Calculations on C transport along the coincidence interface of Ru(0001) with TiN(111), N-terminated (lattices matched 16:13 by surface cells, in-plane rotation 13.9°, TiN lattice strained to fit by 0.3% and 0.3%) with r2SCAN meta-GGA (remark: this method missed its lab check; an idealized interface) yield an energy of substitutional C above the most favourable C configuration there of 0.09 eV and an energy of interstitial C above the most favourable C configuration there of 0.00 eV. With RPBE, we obtain for C diffusion along the Σ3(111)[1-10] symmetric tilt GB in fcc Ir (remark: the same calculation in r2SCAN missed its lab check) an energy of substitutional C above the most favourable C configuration there of 0.41 eV and an energy of interstitial C above the most favourable C configuration there of 0.00 eV. With DFT (PBEsol), we obtain for carbon interfacial diffusion at the coincidence-lattice interface of Cu(111) against Ta-terminated WC-type TaN(0001) (lattices matched 4:3 by surface cells, in-plane rotation 30°, TaN lattice strained to fit by -0.6% and -0.6%) (remark: the same calculation in r2SCAN missed its lab check; an idealized interface) an energy of substitutional C above the most favourable C configuration there of 0.73 eV. Calculations on C diffusion along the (11-24)[1-100] symmetric tilt grain boundary in hcp Ru with r2SCAN meta-GGA (remark: this method missed its lab check) yield an energy of substitutional C above the most favourable C configuration there of 1.19 eV and an energy of interstitial C above the most favourable C configuration there of 0.00 eV. Calculations on grain-boundary diffusion of C along the Σ11 (113)[1-10] symmetric tilt boundary of fcc Ag with r2SCAN meta-GGA (remark: this method missed its lab check) yield an energy of substitutional C above the most favourable C configuration there of 0.69 eV and an energy of interstitial C above the most favourable C configuration there of 0.00 eV.